First-principles data

| Crystal | System | Method | Remark | Out-of-plane electric field in the film (negative if it opposes the polarization) [MV/cm] |
|---|---|---|---|---|
| MFM capacitor at V = 0 (film: Pca21 Hf0.5Zr0.5O2 (001), both electrodes: W (110)) | 8 cation layers thick, ordered alloy, bcc W strained to match the film, abrupt single-domain model, polarization referenced to cubic fluorite, top interface with all outermost cations replaced by Al and 1/2 O removed per outermost cation, polarization pointing toward that interface | RPBE on r²SCAN+rVV10 geometries | not checked against measurements | 0.8 |